1. SiO2 on Si3N4, N atom (bonded to 3 Si at 1.67 to 1.79 Å; 3.3 Å from the defect's centre; 4.1 Å into the amorphous Si3N4 from the interface) at a Si dangling bond (backed by three N) with B in place of the Si (charge 0; 6.6 Å into the amorphous Si3N4 from the interface) in a stack: HSE06 ΔSCF (remark: atoms' shifts narrowly missed their lab check; one small model of the interface) core-level N 1s binding-energy shift (relative to the mean line inside the amorphous Si3N4 without the defect) -0.15 eV
2. hydroxylated (001) surface of monoclinic HfO2 with 7.6 bridging OH groups per nm², N atom (in C8H26N4Zr; bonded to 2 C and Zr; one of 2 alike) of reacted Zr(NMe2)4 (turned into C8H26N4Zr (with H2 from the slab, on O)), surface coverage 0.95 nm⁻²: r2SCAN ΔSCF on r2SCAN+rVV10 geometries (remark: not checked against measurements; other products may be lower) core-level N 1s binding-energy shift (relative to N bonded to 2 C and Zr in gaseous Zr(NMe2)4) 0.22 eV, initial-state part of the N 1s shift (relative to N bonded to 2 C and Zr in gaseous Zr(NMe2)4) 1.14 eV, final-state (screening) part of the N 1s shift (relative to N bonded to 2 C and Zr in gaseous Zr(NMe2)4) -0.92 eV
3. GaN, Cd-Be pair (Cd_Ga–Be_i), charge +1, atom: N with 1 Be at 1.60 Å, 3 Ga at 1.98 Å and 1 Cd at 2.30 Å, 1.6 Å from the defect: r2SCAN ΔSCF (remark: such values missed their lab check) core-level N 1s binding-energy shift (relative to the perfect crystal) 0.60 eV, initial-state part of the N 1s shift (relative to the perfect crystal) 0.55 eV, final-state (screening) part of the N 1s shift (relative to the perfect crystal) 0.05 eV